Formula, Case, Method, Remark, Result
aqueous oxidation of the Si-Si bond of SiH3-SiH3 (a cluster model of silicon) by HO2⁻, "with 3 extra water molecules treated explicitly, 1 mol L⁻¹ etchant, oxidation via a multistep mechanism", PBE0-D3(BJ)/SMD//B3LYP-D4, this method missed its lab check, "ΔG‡ at 25 °C (maximum rise in G from the reactants or any prior minimum) 45.0 kJ/mol; log10 k (Eyring, per bond, k in s⁻¹, 25 °C, 1 M etchant) 4.9"
HF-induced Si–Cl bond rupture in SiCl(OH)₂-Cl in aqueous media, "associative pathway, 3 additional explicit waters, etchant concentration 1 mol/L", r2SCAN-D4/SMD//B3LYP-D4, this method missed its lab check, "ΔG‡ at 25 °C (maximum rise in G from the reactants or any prior minimum) 41.2 kJ/mol; log10 k (Eyring, per bond, k in s⁻¹, 25 °C, 1 M etchant) 5.6"
"aqueous cleavage of the Si-O bond of Si(OH)-O at a corner of the prism Si6O9, on the edge between its two triangles, whose other corners bear H (a cluster model of SiO2) by HF2⁻", "associative pathway, 3 additional explicit waters, etchant concentration 1 mol/L", r2SCAN-D4/SMD//B3LYP-D4, this method missed its lab check, "ΔG‡ at 25 °C (maximum rise in G from the reactants or any prior minimum) 44.0 kJ/mol; log10 k (Eyring, per bond, k in s⁻¹, 25 °C, 1 M etchant) 5.1"
HF-mediated Si–O bond scission in the SiO₂ model cluster Si(OH)₃-OSi(OSiH₃)₃ in water, "3 additional explicit water molecules, 1 M etchant, associative pathway, not the lowest path found", ωB97M-V/SMD//B3LYP-D4, this method missed its lab check, ΔG‡ at 25 °C (maximum rise in G from the reactants or any prior minimum) 59.9 kJ/mol
the aqueous cleavage of the Si-Ge bond of Si(GeH3)(OH)2-GeH3 (a cluster model of SiGe) by water, "3 further explicit waters, in pure water, associative path", r2SCAN-D4/SMD//B3LYP-D4, this method missed its lab check; ωB97M-V's barriers for Ge and SiGe are far above those from measured etch rates, ΔG‡ at 25 °C (maximum rise in G from the reactants or any prior minimum) 65.4 kJ/mol; per-bond log10 TST rate (rate in s⁻¹) in water alone at T = 25 °C 1.3
Si-N bond scission by aqueous H₃PO₄ in Si(NHSiH₃)₂F-NHSiH₃ (a model cluster for Si3N4), "associative pathway, 3 additional explicit waters, etchant concentration 1 mol/L", LC-ωPBE-D3(BJ)/SMD//B3LYP-D4, this method missed its lab check; ωB97M-V's Si-N barriers are far below those from measured etch rates, "ΔG‡ at 25 °C (maximum rise in G from the reactants or any prior minimum) 41.3 kJ/mol; log10 k (Eyring, per bond, k in s⁻¹, 25 °C, 1 M etchant) 5.6"
HF-assisted hydrolysis of the Si-F bond of SiH₂(SiH₃)-F (cluster model of halogen-etched Si) in water, "associative pathway, 3 additional explicit waters, etchant concentration 1 mol/L", r2SCAN-D4/SMD//B3LYP-D4, this method missed its lab check, "ΔG‡ at 25 °C (maximum rise in G from the reactants or any prior minimum) 54.8 kJ/mol; log10 k (Eyring, per bond, k in s⁻¹, 25 °C, 1 M etchant) 3.2"
reaction of the SnO₂ model cluster Sn(OH)₃-OSn(OH)₃ with two molecules of HF in water that breaks the Sn–O bond, "microsolvated by 3 additional waters, etchant at 1 mol L⁻¹ with its components already associated, alternative to the lowest-energy path found, new group first adds to the metal", r2SCAN-D4/SMD//B3LYP-D4, "this method missed its lab check; the metal has fewer neighbors than in many solids, so may react far more easily than its film; the metal may hold too few waters; ωB97M-V's barriers on metals are below measured ones; forms with a further bridge, which can be much lower, were left out", ΔG‡ at 25 °C (maximum rise in G from the reactants or any prior minimum) 70.3 kJ/mol
"SiH₂(GeH₃)-H + H₂O₂ reaction (aqueous Si-H oxidation, cluster model of SiGe)", "with 3 extra water molecules treated explicitly, 1 mol L⁻¹ etchant, oxidation via a multistep mechanism", LC-ωPBE-D3(BJ)/SMD//B3LYP-D4, this method missed its lab check, "ΔG‡ at 25 °C (maximum rise in G from the reactants or any prior minimum) 160.8 kJ/mol; log10 k (Eyring, per bond, k in s⁻¹, 25 °C, 1 M etchant) -15.4"
"aqueous cleavage of the In-O bond of In(OH)2(H2O)-OZn(OH)(H2O)2 (a cluster model of an oxide of In, Ga, Zn or Sn, such as IGZO or ITO) by H2O2 (keeping its O-O bond)", "microsolvated by 3 extra waters, 1 mol/L etchant, metal binds the entering ligand first", PBE0-D3(BJ)/SMD//B3LYP-D4, "this method missed its lab check; the metal has fewer neighbors than in many solids, so may react far more easily than its film; the metal may hold too few waters; ωB97M-V's barriers on metals are below measured ones; forms with a further bridge, which can be much lower, were left out", "ΔG‡ at 25 °C (maximum rise in G from the reactants or any prior minimum) 37.9 kJ/mol; log10 k (Eyring, per bond, k in s⁻¹, 25 °C, 1 M etchant) 6.1"
hydrolysis of the B-O bond in BF₂-OSi(OH)₃ (a borosilicate glass cluster model) by water in aqueous solution, "associative route in pure H₂O, 3 explicit waters in addition to the reactants", LC-ωPBE-D3(BJ)/SMD//B3LYP-D4, this method missed its lab check, ΔG‡ at 25 °C (maximum rise in G from the reactants or any prior minimum) 51.1 kJ/mol; per-bond log10 TST rate (rate in s⁻¹) in water alone at T = 25 °C 3.8
"Si(OSiH₃)₂F–OSiH₃ + H2O (aqueous Si–O cleavage assisted by NH₃, SiO₂ cluster model)", "associative pathway, 3 additional explicit waters, etchant concentration 1 mol/L", r2SCAN-D4/SMD//B3LYP-D4, this method missed its lab check, "ΔG‡ at 25 °C (maximum rise in G from the reactants or any prior minimum) 55.0 kJ/mol; log10 k (Eyring, per bond, k in s⁻¹, 25 °C, 1 M etchant) 3.2"
the aqueous cleavage of the Ga-P bond of Ga(OH)2(H2O)-PH2 (a cluster model of GaP) by acid hydrolysis with H3O⁺, "2 further explicit waters, etchant at 1 mol/L, hydrolysis", DLPNO-CCSD(T)/CBS//B3LYP-D4 plus ωB97M-V/SMD solvation, "this method missed its lab check; the metal has fewer neighbors than in many solids, so may react far more easily than its film; the metal may hold too few waters; ωB97M-V's barriers on metals are below measured ones", "ΔG‡ at 25 °C (maximum rise in G from the reactants or any prior minimum) 70.8 kJ/mol; log10 k (Eyring, per bond, k in s⁻¹, 25 °C, 1 M etchant) 0.4"
"the aqueous cleavage of the Si-N bond of SiH-NH at a corner of the cage Si4(NH)6, whose other corners bear H (a cluster model of silicon nitride) by HF with H3O⁺", "3 further explicit waters, etchant at 1 mol/L, its parts already together, associative path", LC-ωPBE-D3(BJ)/SMD//B3LYP-D4, this method missed its lab check; in ωB97M-V/SMD the path only runs downhill; ωB97M-V's Si-N barriers are far below those from measured etch rates, ΔG‡ at 25 °C (maximum rise in G from the reactants or any prior minimum) 1.5 kJ/mol; log10 of the per-bond transition state theory rate in s⁻¹ at 25 °C with 1 M preformed etchant complex 12.5
"aqueous cleavage of the In-O bond of In(OH)2(H2O)-OSn(OH)3 (a cluster model of an oxide of In, Ga, Zn or Sn, such as IGZO or ITO) by F⁻", "microsolvated by 3 extra waters, 1 mol/L etchant, metal binds the entering ligand first", r2SCAN-D4/SMD//B3LYP-D4, "this method missed its lab check; the metal has fewer neighbors than in many solids, so may react far more easily than its film; the metal may hold too few waters; ωB97M-V's barriers on metals are below measured ones; forms with a further bridge, which can be much lower, were left out", "ΔG‡ at 25 °C (maximum rise in G from the reactants or any prior minimum) 33.9 kJ/mol; log10 k (Eyring, per bond, k in s⁻¹, 25 °C, 1 M etchant) 6.9"
the aqueous cleavage of the Si-O bond of Si(NH2)2(OH)-OSiH3 (a cluster model of silicon oxynitride) by acid hydrolysis with H3O⁺, "3 further explicit waters, etchant at 1 mol/L, associative path", ωB97M-V/SMD//B3LYP-D4, "this method missed its lab check; probably overstates the barrier, as another protonated group would leave first", "ΔG‡ at 25 °C (maximum rise in G from the reactants or any prior minimum) 56.2 kJ/mol; log10 k (Eyring, per bond, k in s⁻¹, 25 °C, 1 M etchant) 2.9"